First-principles data

Q: What does r²SCAN give for ScCrC2 (10-12) [No. 194] (C termination above Cr)?
A: The work function is 3.58 eV.